{"formula": "trigonal BiTe", "sg": "P-3m1", "case": "-1.2% biaxial strain in the (0001) plane", "xc": "PBE+D3(BJ)", "strain energy [meV atom⁻¹]": 1.943, "mean in-plane normal stress in the tension-positive convention [GPa]": -0.782}
{"formula": "hexagonal LiC6", "sg": "P6/mmm", "xc": "DFT (PBEsol)", "unit-cell parameter a [angstrom]": 4.310, "lattice parameter c [angstrom]": 3.657, "mass density [g cm⁻³]": 2.230, "mean distance to the closest neighbouring atom [angstrom]": 1.561, "shortest center-to-vertex distance in the Li coordination polyhedron [angstrom]": 2.326, "longest Li–neighbour distance in the first coordination sphere [angstrom]": 2.326, "measured": "a = 4.305 Å (X-ray powder diffraction)"}
{"formula": "monoclinic Hf4PtZn", "sg": "C2/m", "case": "on the lattice of Hf4PtCd", "xc": "DFT (PBEsol)", "density of states N(E) averaged over approximately E_F ± 0.2 eV [states/eV per atom]": 0.647}
{"formula": "C5SiN8", "sg": "I-4", "xc": "DFT (PBEsol)", "remark": "doubtful", "enthalpy of formation [eV/atom]": 0.38}
{"formula": "monoclinic Mg4ZrTiO8", "sg": "C2/m", "xc": "MACE-MPA-0+D3(BJ) (machine-learned potential)", "B_0 [GPa]": 157}
{"formula": "tetragonal ScIrSi3", "sg": "I4mm", "case": "on the lattice of LaIrSi3", "xc": "DFT (PBEsol)", "mean distance to the closest neighbouring atom [angstrom]": 2.498, "average distance from the Sc site to its 17 nearest neighbors [angstrom]": 3.256}
{"formula": "monoclinic In2GeHfO7", "sg": "Cm", "case": "+3% biaxial strain in the (001) plane, other dimensions held", "xc": "HSE06@PBE", "calculated direct band gap [eV]": 3.808}
{"formula": "tetragonal LaBiAl2O6", "sg": "I-42m", "xc": "HSE06@PBE", "calculated energy band gap [eV]": 3.92}
{"formula": "triclinic Mn5CrO8", "sg": "P1", "xc": "r2SCAN meta-GGA", "net magnetization [μB per atom]": 0.07}
{"formula": "monoclinic TiSbSe2Te2", "sg": "Pm", "xc": "DFT (PBE)", "average distance from the Sb site to its 6 nearest neighbors [angstrom]": 2.901}
{"formula": "hexagonal AlBN2", "sg": "P-6m2", "xc": "PBE+D3(BJ)", "atomic volume [A^3/atom]": 11.1}
{"formula": "orthorhombic Nb3Mo3AgAl", "sg": "Pmm2", "case": "-1.2% uniaxial strain along [010]", "xc": "r2SCAN meta-GGA", "atomic volume [A^3/atom]": 16.4}